First-principles data

With PBE+D3(BJ), we obtain for ordered HfSe1.25Te0.75 [Cm] (Cm configuration, 54% heteroatomic pairs) a density of states within about 0.4 eV of the Fermi level of 0.190 states/eV per atom and an energy relative to the Cm order with 33% unlike pairs of 1.104 meV/atom.